Relaxed structures from a DFT study of a neutral Bi atom on Si's site in clean Si(001)-2×1, strained by +3.0% in its plane

They can include metastable forms and reference structures, such as a clean host or a free molecule. Learned potentials proposed many of the starting structures, and made any amorphous part.

A slab (BiH32Si223, net moment 1 μB), relaxed in r2SCAN+rVV10 with the first 64 atoms held:
256
Lattice="15.836 0 0 0 15.836 0 0 0 30" pbc="T T F"
H 1.154 1.98 6
H 2.805 1.98 6
H 5.113 1.98 6
H 6.764 1.98 6
H 9.072 1.98 6
H 10.723 1.98 6
H 13.031 1.98 6
H 14.682 1.98 6
H 1.154 5.939 6
H 2.805 5.939 6
H 5.113 5.939 6
H 6.764 5.939 6
H 9.072 5.939 6
H 10.723 5.939 6
H 13.031 5.939 6
H 14.682 5.939 6
H 1.154 9.898 6
H 2.805 9.898 6
H 5.113 9.898 6
H 6.764 9.898 6
H 9.072 9.898 6
H 10.723 9.898 6
H 13.031 9.898 6
H 14.682 9.898 6
H 1.154 13.857 6
H 2.805 13.857 6
H 5.113 13.857 6
H 6.764 13.857 6
H 9.072 13.857 6
H 10.723 13.857 6
H 13.031 13.857 6
H 14.682 13.857 6
Si 0 1.98 6.942
Si 3.959 1.98 6.942
Si 7.918 1.98 6.942
Si 11.877 1.98 6.942
Si 0 5.939 6.942
Si 3.959 5.939 6.942
Si 7.918 5.939 6.942
Si 11.877 5.939 6.942
Si 0 9.898 6.942
Si 3.959 9.898 6.942
Si 7.918 9.898 6.942
Si 11.877 9.898 6.942
Si 0 13.857 6.942
Si 3.959 13.857 6.942
Si 7.918 13.857 6.942
Si 11.877 13.857 6.942
Si 0 0 8.273
Si 3.959 0 8.273
Si 7.918 0 8.273
Si 11.877 0 8.273
Si 0 3.959 8.273
Si 3.959 3.959 8.273
Si 7.918 3.959 8.273
Si 11.877 3.959 8.273
Si 0 7.918 8.273
Si 3.959 7.918 8.273
Si 7.918 7.918 8.273
Si 11.877 7.918 8.273
Si 0 11.877 8.273
Si 3.959 11.877 8.273
Si 7.918 11.877 8.273
Si 11.877 11.877 8.273
Si 1.98 0 9.597
Si 5.939 0 9.604
Si 9.897 0 9.597
Si 13.857 0 9.601
Si 1.979 3.959 9.598
Si 5.938 3.959 9.605
Si 9.897 3.959 9.597
Si 13.856 3.959 9.604
Si 1.98 7.918 9.598
Si 5.939 7.918 9.605
Si 9.898 7.918 9.597
Si 13.857 7.918 9.604
Si 1.979 11.877 9.598
Si 5.938 11.877 9.605
Si 9.897 11.877 9.597
Si 13.856 11.877 9.604
Si 1.98 1.979 10.923
Si 5.938 1.979 10.935
Si 9.897 1.979 10.922
Si 13.857 1.977 10.931
Si 1.979 5.939 10.923
Si 5.938 5.939 10.936
Si 9.898 5.938 10.922
Si 13.857 5.939 10.935
Si 1.979 9.897 10.923
Si 5.938 9.897 10.936
Si 9.898 9.898 10.923
Si 13.857 9.897 10.934
Si 1.98 13.857 10.923
Si 5.938 13.857 10.935
Si 9.897 13.857 10.922
Si 13.857 13.859 10.931
Si 0.006 1.976 12.254
Si 3.952 1.978 12.258
Si 7.925 1.977 12.257
Si 11.872 1.976 12.253
Si 0.007 5.938 12.258
Si 3.951 5.938 12.258
Si 7.926 5.938 12.257
Si 11.87 5.938 12.257
Si 0.007 9.897 12.257
Si 3.951 9.899 12.258
Si 7.926 9.898 12.257
Si 11.87 9.899 12.256
Si 0.006 13.86 12.254
Si 3.952 13.858 12.258
Si 7.925 13.858 12.257
Si 11.871 13.861 12.253
Si 0.009 0 13.588
Si 3.946 0 13.589
Si 7.926 0 13.589
Si 11.864 0 13.587
Si 0.008 3.954 13.58
Si 3.95 3.958 13.587
Si 7.932 3.957 13.584
Si 11.875 3.954 13.579
Si 0.005 7.918 13.587
Si 3.942 7.918 13.586
Si 7.928 7.918 13.586
Si 11.866 7.918 13.584
Si 0.008 11.881 13.58
Si 3.949 11.879 13.587
Si 7.932 11.878 13.584
Si 11.875 11.883 13.579
Si 1.978 0 14.943
Si 5.935 0 14.894
Si 9.895 0 14.942
Si 13.853 0 14.89
Si 1.974 3.947 14.931
Si 9.909 3.946 14.927
Si 5.943 3.954 14.89
Si 13.86 3.957 14.891
Si 1.973 7.918 14.941
Si 5.934 7.918 14.886
Si 9.897 7.918 14.938
Si 13.851 7.918 14.895
Si 1.974 11.889 14.931
Si 5.943 11.882 14.89
Si 9.909 11.889 14.927
Si 13.861 11.879 14.891
Si 5.938 1.979 16.215
Si 13.86 1.979 16.208
Si 5.936 5.939 16.203
Si 13.855 5.937 16.212
Si 5.936 9.897 16.203
Si 13.855 9.899 16.212
Si 5.938 13.857 16.215
Si 13.86 13.858 16.208
Si 1.979 1.978 16.285
Si 9.9 1.978 16.283
Si 1.958 5.924 16.265
Si 9.917 5.923 16.261
Si 1.958 9.912 16.265
Si 9.917 9.913 16.261
Si 1.979 13.858 16.285
Si 9.9 13.858 16.283
Si 3.979 5.898 17.547
Si 7.897 5.9 17.54
Si 3.978 9.937 17.547
Si 7.897 9.937 17.54
Si 3.999 1.976 17.58
Si 7.88 1.976 17.578
Si 11.92 1.979 17.571
Si 15.798 1.977 17.576
Si 11.917 5.934 17.582
Si 15.791 5.935 17.583
Si 11.917 9.901 17.582
Si 15.791 9.902 17.583
Si 3.998 13.859 17.58
Si 7.88 13.86 17.578
Si 11.92 13.856 17.571
Si 15.798 13.861 17.576
Si 3.825 7.917 18.771
Si 8.08 7.918 18.762
Si 4.025 -0.001 18.914
Si 7.885 0 18.917
Si 11.958 0 18.895
Si 15.81 0 18.908
Si 3.978 3.948 18.922
Si 7.853 3.951 18.917
Si 11.916 3.952 18.908
Si 15.77 3.953 18.906
Si 11.964 7.918 18.911
Si 15.78 7.918 18.91
Si 3.978 11.888 18.922
Si 7.853 11.886 18.917
Si 11.916 11.883 18.908
Si 15.769 11.884 18.906
Si 2.004 0 20.13
Si 9.936 0 20.108
Si 1.947 3.949 20.137
Si 9.88 3.94 20.123
Si 1.947 11.887 20.137
Si 9.88 11.897 20.123
Si 1.945 7.918 20.158
Si 9.966 7.918 20.155
Si 13.884 0 20.343
Si 5.959 0 20.362
Si 5.911 3.897 20.359
Si 13.838 3.947 20.35
Bi 5.963 7.918 20.41
Si 13.875 7.918 20.357
Si 5.911 11.938 20.359
Si 13.838 11.889 20.35
Si 1.974 1.972 21.423
Si 9.905 1.966 21.413
Si 1.981 5.922 21.426
Si 9.871 5.917 21.423
Si 1.981 9.914 21.425
Si 9.871 9.918 21.423
Si 1.974 13.864 21.423
Si 9.905 13.87 21.414
Si 13.867 1.967 21.728
Si 13.887 5.93 21.719
Si 13.886 9.906 21.719
Si 13.866 13.869 21.729
Si 5.925 1.95 21.758
Si 5.925 13.886 21.758
Si 5.911 5.695 21.93
Si 5.911 10.14 21.929
Si 11.768 1.853 22.929
Si 0.122 2.061 22.932
Si 8.049 2.054 22.932
Si 0.137 5.84 22.945
Si 11.773 5.941 22.891
Si 11.773 9.896 22.891
Si 0.137 9.994 22.944
Si 0.121 13.776 22.932
Si 8.049 13.782 22.933
Si 11.768 13.985 22.93
Si 3.812 1.881 22.95
Si 8.071 5.791 22.99
Si 3.778 5.992 23
Si 3.778 9.844 23
Si 8.071 10.044 22.99
Si 3.811 13.956 22.95
Si 0.999 0 23.625
Si 8.953 0 23.633
Si 10.869 3.893 23.635
Si 0.998 7.917 23.628
Si 10.869 11.945 23.636
Si 2.907 3.925 23.671
Si 2.907 11.912 23.671
Si 8.713 7.918 23.785
Si 10.993 7.919 23.907
Si 3.224 0 24.317
Si 11.179 0.001 24.325
Si 0.674 3.94 24.315
Si 8.663 3.904 24.321
Si 3.225 7.918 24.337
Si 0.674 11.895 24.312
Si 8.663 11.932 24.321

A slab (BiH32Si223, net moment 1 μB), relaxed in r2SCAN+rVV10 with the first 64 atoms held:
256
Lattice="15.836 0 0 0 15.836 0 0 0 30" pbc="T T F"
H 1.154 1.98 6
H 2.805 1.98 6
H 5.113 1.98 6
H 6.764 1.98 6
H 9.072 1.98 6
H 10.723 1.98 6
H 13.031 1.98 6
H 14.682 1.98 6
H 1.154 5.939 6
H 2.805 5.939 6
H 5.113 5.939 6
H 6.764 5.939 6
H 9.072 5.939 6
H 10.723 5.939 6
H 13.031 5.939 6
H 14.682 5.939 6
H 1.154 9.898 6
H 2.805 9.898 6
H 5.113 9.898 6
H 6.764 9.898 6
H 9.072 9.898 6
H 10.723 9.898 6
H 13.031 9.898 6
H 14.682 9.898 6
H 1.154 13.857 6
H 2.805 13.857 6
H 5.113 13.857 6
H 6.764 13.857 6
H 9.072 13.857 6
H 10.723 13.857 6
H 13.031 13.857 6
H 14.682 13.857 6
Si 0 1.98 6.942
Si 3.959 1.98 6.942
Si 7.918 1.98 6.942
Si 11.877 1.98 6.942
Si 0 5.939 6.942
Si 3.959 5.939 6.942
Si 7.918 5.939 6.942
Si 11.877 5.939 6.942
Si 0 9.898 6.942
Si 3.959 9.898 6.942
Si 7.918 9.898 6.942
Si 11.877 9.898 6.942
Si 0 13.857 6.942
Si 3.959 13.857 6.942
Si 7.918 13.857 6.942
Si 11.877 13.857 6.942
Si 0 0 8.273
Si 3.959 0 8.273
Si 7.918 0 8.273
Si 11.877 0 8.273
Si 0 3.959 8.273
Si 3.959 3.959 8.273
Si 7.918 3.959 8.273
Si 11.877 3.959 8.273
Si 0 7.918 8.273
Si 3.959 7.918 8.273
Si 7.918 7.918 8.273
Si 11.877 7.918 8.273
Si 0 11.877 8.273
Si 3.959 11.877 8.273
Si 7.918 11.877 8.273
Si 11.877 11.877 8.273
Si 1.98 0 9.597
Si 5.938 0 9.604
Si 9.897 0 9.597
Si 13.856 0 9.6
Si 1.98 3.958 9.597
Si 5.939 3.958 9.605
Si 9.898 3.958 9.598
Si 13.857 3.958 9.604
Si 1.979 7.918 9.597
Si 5.938 7.918 9.605
Si 9.897 7.918 9.598
Si 13.856 7.918 9.604
Si 1.98 11.878 9.597
Si 5.939 11.878 9.605
Si 9.898 11.878 9.598
Si 13.857 11.878 9.604
Si 1.98 1.978 10.923
Si 5.939 1.978 10.936
Si 9.897 1.978 10.924
Si 13.856 1.976 10.932
Si 1.979 5.938 10.922
Si 5.939 5.938 10.935
Si 9.898 5.938 10.923
Si 13.856 5.938 10.934
Si 1.979 9.898 10.922
Si 5.938 9.898 10.935
Si 9.898 9.898 10.923
Si 13.856 9.898 10.934
Si 1.98 13.858 10.923
Si 5.939 13.858 10.936
Si 9.897 13.858 10.924
Si 13.856 13.86 10.932
Si 0.006 1.975 12.254
Si 3.952 1.977 12.258
Si 7.925 1.977 12.259
Si 11.872 1.975 12.255
Si 0.007 5.936 12.256
Si 3.951 5.937 12.257
Si 7.926 5.937 12.257
Si 11.87 5.937 12.257
Si 0.007 9.899 12.256
Si 3.951 9.899 12.257
Si 7.926 9.899 12.257
Si 11.87 9.899 12.257
Si 0.006 13.861 12.254
Si 3.952 13.859 12.258
Si 7.925 13.858 12.259
Si 11.872 13.862 12.255
Si 0.014 0 13.589
Si 3.952 0 13.592
Si 7.932 0 13.591
Si 11.87 0 13.591
Si 0.002 3.953 13.579
Si 3.945 3.957 13.584
Si 7.927 3.957 13.587
Si 11.87 3.953 13.58
Si 0.01 7.918 13.582
Si 3.948 7.918 13.584
Si 7.933 7.918 13.584
Si 11.871 7.918 13.584
Si 0.002 11.883 13.579
Si 3.945 11.879 13.584
Si 7.927 11.878 13.587
Si 11.87 11.884 13.579
Si 1.983 0 14.945
Si 5.943 0 14.897
Si 9.901 0 14.946
Si 13.862 0 14.895
Si 1.968 3.946 14.928
Si 9.903 3.946 14.93
Si 5.934 3.954 14.89
Si 13.853 3.955 14.891
Si 1.979 7.918 14.935
Si 5.941 7.918 14.885
Si 9.902 7.918 14.936
Si 13.86 7.918 14.891
Si 1.968 11.89 14.928
Si 5.934 11.882 14.89
Si 9.903 11.89 14.93
Si 13.853 11.881 14.891
Si 5.94 1.98 16.216
Si 13.858 1.979 16.214
Si 5.938 5.939 16.202
Si 13.854 5.937 16.207
Si 5.938 9.897 16.201
Si 13.854 9.899 16.207
Si 5.941 13.856 16.217
Si 13.857 13.857 16.214
Si 1.98 1.979 16.287
Si 9.899 1.979 16.288
Si 1.957 5.924 16.258
Si 9.917 5.925 16.26
Si 1.958 9.912 16.259
Si 9.917 9.911 16.26
Si 1.98 13.857 16.286
Si 9.899 13.857 16.288
Si 3.976 5.899 17.54
Si 7.898 5.9 17.541
Si 3.976 9.936 17.539
Si 7.898 9.937 17.541
Si 4 1.976 17.581
Si 7.879 1.978 17.583
Si 11.918 1.979 17.579
Si 15.799 1.981 17.58
Si 11.919 5.938 17.577
Si 15.791 5.936 17.575
Si 11.919 9.897 17.577
Si 15.791 9.901 17.575
Si 4 13.86 17.581
Si 7.879 13.859 17.583
Si 11.918 13.856 17.58
Si 15.799 13.856 17.58
Si 3.79 7.918 18.762
Si 8.052 7.919 18.763
Si 3.997 0 18.918
Si 7.852 0 18.918
Si 11.907 0 18.907
Si 15.774 0 18.907
Si 4.022 3.951 18.92
Si 7.898 3.954 18.921
Si 11.943 3.962 18.905
Si 15.798 3.961 18.909
Si 11.931 7.918 18.91
Si 15.734 7.918 18.902
Si 4.023 11.884 18.919
Si 7.898 11.883 18.921
Si 11.944 11.873 18.905
Si 15.798 11.876 18.909
Si 1.962 0 20.129
Si 9.876 0 20.13
Si 1.995 3.961 20.128
Si 9.93 3.955 20.134
Si 1.893 7.919 20.14
Si 1.996 11.875 20.127
Si 9.93 11.881 20.135
Si 9.928 7.918 20.153
Si 13.836 0 20.339
Si 13.874 3.969 20.349
Si 13.874 11.867 20.348
Si 5.919 0 20.369
Si 5.966 3.908 20.36
Bi 5.913 7.918 20.4
Si 13.831 7.918 20.361
Si 5.966 11.928 20.359
Si 1.998 1.976 21.419
Si 9.903 1.976 21.418
Si 1.978 5.93 21.422
Si 9.895 5.926 21.426
Si 1.979 9.907 21.422
Si 9.895 9.91 21.427
Si 1.999 13.86 21.419
Si 9.904 13.86 21.417
Si 13.828 1.981 21.706
Si 13.844 5.942 21.739
Si 13.844 9.894 21.739
Si 13.828 13.855 21.706
Si 5.958 1.961 21.756
Si 5.957 13.874 21.755
Si 5.959 5.71 21.93
Si 5.959 10.126 21.93
Si 8.068 1.886 22.945
Si 0.093 1.961 22.88
Si 3.841 2.076 22.932
Si 11.752 2.069 22.93
Si 11.743 5.849 22.943
Si 0.117 6.043 22.936
Si 0.117 9.793 22.937
Si 11.744 9.987 22.943
Si 3.84 13.757 22.933
Si 11.752 13.767 22.93
Si 0.094 13.874 22.881
Si 8.069 13.95 22.945
Si 3.798 5.814 22.99
Si 8.096 5.998 23.003
Si 8.095 9.837 23.003
Si 3.798 10.022 22.991
Si 10.884 0 23.618
Si 1.005 3.989 23.634
Si 2.958 7.918 23.649
Si 10.874 7.919 23.638
Si 1.009 11.846 23.634
Si 8.969 3.93 23.672
Si 8.969 11.905 23.671
Si 3.132 -0.001 23.753
Si 0.845 0 23.946
Si 8.66 -0.001 24.302
Si 3.211 3.932 24.319
Si 11.202 3.949 24.311
Si 0.729 7.918 24.291
Si 8.647 7.917 24.348
Si 3.213 11.903 24.323
Si 11.202 11.888 24.311

A slab (BiH32Si223, net moment 3 μB), relaxed in r2SCAN+rVV10 with the first 64 atoms held:
256
Lattice="15.836 0 0 0 15.836 0 0 0 30" pbc="T T F"
H 1.154 1.98 6
H 2.805 1.98 6
H 5.113 1.98 6
H 6.764 1.98 6
H 9.072 1.98 6
H 10.723 1.98 6
H 13.031 1.98 6
H 14.682 1.98 6
H 1.154 5.939 6
H 2.805 5.939 6
H 5.113 5.939 6
H 6.764 5.939 6
H 9.072 5.939 6
H 10.723 5.939 6
H 13.031 5.939 6
H 14.682 5.939 6
H 1.154 9.898 6
H 2.805 9.898 6
H 5.113 9.898 6
H 6.764 9.898 6
H 9.072 9.898 6
H 10.723 9.898 6
H 13.031 9.898 6
H 14.682 9.898 6
H 1.154 13.857 6
H 2.805 13.857 6
H 5.113 13.857 6
H 6.764 13.857 6
H 9.072 13.857 6
H 10.723 13.857 6
H 13.031 13.857 6
H 14.682 13.857 6
Si 0 1.98 6.942
Si 3.959 1.98 6.942
Si 7.918 1.98 6.942
Si 11.877 1.98 6.942
Si 0 5.939 6.942
Si 3.959 5.939 6.942
Si 7.918 5.939 6.942
Si 11.877 5.939 6.942
Si 0 9.898 6.942
Si 3.959 9.898 6.942
Si 7.918 9.898 6.942
Si 11.877 9.898 6.942
Si 0 13.857 6.942
Si 3.959 13.857 6.942
Si 7.918 13.857 6.942
Si 11.877 13.857 6.942
Si 0 0 8.273
Si 3.959 0 8.273
Si 7.918 0 8.273
Si 11.877 0 8.273
Si 0 3.959 8.273
Si 3.959 3.959 8.273
Si 7.918 3.959 8.273
Si 11.877 3.959 8.273
Si 0 7.918 8.273
Si 3.959 7.918 8.273
Si 7.918 7.918 8.273
Si 11.877 7.918 8.273
Si 0 11.877 8.273
Si 3.959 11.877 8.273
Si 7.918 11.877 8.273
Si 11.877 11.877 8.273
Si 1.979 0 9.597
Si 5.939 0 9.605
Si 9.898 0 9.598
Si 13.856 0 9.605
Si 1.979 3.96 9.597
Si 5.939 3.959 9.605
Si 9.897 3.959 9.597
Si 13.856 3.959 9.605
Si 1.98 7.918 9.596
Si 5.939 7.918 9.604
Si 9.898 7.918 9.596
Si 13.856 7.918 9.604
Si 1.979 11.876 9.597
Si 5.939 11.877 9.605
Si 9.897 11.877 9.597
Si 13.856 11.877 9.605
Si 1.979 1.98 10.921
Si 5.94 1.98 10.936
Si 9.898 1.98 10.922
Si 13.855 1.98 10.936
Si 1.979 5.941 10.921
Si 5.939 5.94 10.935
Si 9.898 5.939 10.922
Si 13.856 5.939 10.935
Si 1.979 9.895 10.921
Si 5.939 9.896 10.935
Si 9.898 9.896 10.922
Si 13.856 9.896 10.935
Si 1.979 13.856 10.921
Si 5.94 13.856 10.936
Si 9.898 13.856 10.922
Si 13.855 13.856 10.936
Si 0.008 1.98 12.256
Si 3.951 1.981 12.255
Si 7.928 1.981 12.259
Si 11.868 1.982 12.259
Si 0.007 5.941 12.256
Si 3.951 5.941 12.255
Si 7.927 5.94 12.257
Si 11.868 5.94 12.257
Si 0.007 9.894 12.256
Si 3.951 9.895 12.255
Si 7.927 9.895 12.257
Si 11.868 9.896 12.257
Si 0.008 13.856 12.255
Si 3.951 13.856 12.255
Si 7.928 13.855 12.259
Si 11.868 13.855 12.259
Si 0.01 0 13.582
Si 3.944 0 13.582
Si 7.928 0 13.586
Si 11.864 0 13.585
Si 0.014 3.962 13.581
Si 3.948 3.962 13.58
Si 7.933 3.963 13.586
Si 11.868 3.963 13.588
Si 0.007 7.918 13.589
Si 3.946 7.918 13.587
Si 7.926 7.918 13.589
Si 11.864 7.918 13.587
Si 0.014 11.874 13.581
Si 3.948 11.875 13.58
Si 7.933 11.873 13.586
Si 11.868 11.874 13.587
Si 1.977 0 14.937
Si 5.934 0 14.884
Si 9.896 0 14.94
Si 13.855 0 14.884
Si 1.982 3.961 14.934
Si 5.939 3.962 14.881
Si 9.901 3.966 14.945
Si 13.862 3.962 14.886
Si 1.977 7.918 14.941
Si 5.936 7.918 14.894
Si 9.896 7.918 14.943
Si 13.85 7.918 14.894
Si 1.982 11.875 14.934
Si 5.939 11.874 14.881
Si 9.901 11.87 14.945
Si 13.862 11.874 14.885
Si 5.929 1.985 16.195
Si 13.866 1.982 16.197
Si 5.934 5.935 16.208
Si 13.859 5.938 16.212
Si 5.933 9.901 16.208
Si 13.859 9.898 16.211
Si 5.929 13.851 16.194
Si 13.866 13.854 16.197
Si 1.979 1.983 16.272
Si 9.899 1.984 16.277
Si 1.979 5.937 16.277
Si 9.898 5.947 16.293
Si 1.978 9.899 16.277
Si 9.898 9.889 16.293
Si 1.979 13.853 16.272
Si 9.899 13.852 16.277
Si 3.995 1.982 17.564
Si 7.87 1.987 17.554
Si 11.927 1.984 17.557
Si 15.801 1.982 17.567
Si 3.994 5.935 17.573
Si 7.875 5.939 17.578
Si 11.918 5.937 17.587
Si 15.8 5.938 17.575
Si 3.994 9.9 17.573
Si 7.875 9.898 17.577
Si 11.918 9.899 17.585
Si 15.8 9.899 17.575
Si 3.995 13.853 17.564
Si 7.87 13.85 17.553
Si 11.927 13.851 17.557
Si 15.801 13.855 17.567
Si 4.01 -0.001 18.882
Si 7.853 0 18.866
Si 11.967 -0.001 18.872
Si 15.815 0 18.887
Si 3.98 3.956 18.9
Si 7.831 3.959 18.901
Si 11.937 3.954 18.909
Si 15.778 3.959 18.899
Si 3.994 7.918 18.894
Si 7.778 7.919 18.892
Si 12.076 7.918 18.895
Si 15.833 7.918 18.899
Si 3.98 11.879 18.899
Si 7.831 11.878 18.901
Si 11.937 11.881 18.908
Si 15.778 11.878 18.899
Si 9.908 -0.002 20.023
Si 2.002 0 20.116
Si 9.877 3.81 20.064
Si 1.956 3.956 20.128
Si 2.002 7.918 20.13
Si 1.956 11.88 20.127
Si 9.878 12.024 20.063
Si 5.941 -0.001 20.316
Si 13.896 0 20.323
Si 5.903 3.949 20.343
Si 5.9 7.919 20.344
Si 5.903 11.887 20.342
Si 13.854 3.95 20.354
Si 13.948 7.918 20.364
Si 13.854 11.885 20.354
Bi 9.915 7.917 20.533
Si 9.921 1.878 21.344
Si 9.921 13.955 21.344
Si 1.981 1.974 21.405
Si 1.979 5.937 21.406
Si 1.979 9.899 21.406
Si 1.981 13.862 21.405
Si 5.899 1.965 21.703
Si 13.889 1.963 21.71
Si 5.874 5.93 21.709
Si 13.911 5.931 21.731
Si 5.874 9.907 21.709
Si 13.912 9.904 21.73
Si 5.899 13.87 21.703
Si 13.889 13.873 21.71
Si 9.908 5.277 21.842
Si 9.909 10.55 21.836
Si 11.76 1.849 22.843
Si 8.035 1.981 22.832
Si 8.036 13.854 22.831
Si 11.761 13.987 22.843
Si 3.818 1.877 22.929
Si 0.14 2.062 22.926
Si 0.157 5.842 22.942
Si 3.804 6.031 22.936
Si 3.803 9.807 22.937
Si 0.158 9.993 22.941
Si 0.14 13.772 22.926
Si 3.818 13.958 22.93
Si 7.913 5.914 23.001
Si 11.872 6.049 23.033
Si 11.874 9.785 23.035
Si 7.913 9.926 23
Si 9.014 7.919 23.44
Si 1.015 -0.001 23.61
Si 9.008 0 23.601
Si 2.957 3.95 23.604
Si 1.017 7.918 23.618
Si 2.953 11.887 23.605
Si 11.096 3.959 23.679
Si 11.098 11.876 23.674
Si 8.782 3.946 23.937
Si 8.783 11.891 23.94
Si 3.242 0 24.309
Si 11.23 -0.001 24.3
Si 0.733 3.946 24.293
Si 3.244 7.919 24.312
Si 11.17 7.917 24.34
Si 0.728 11.889 24.296
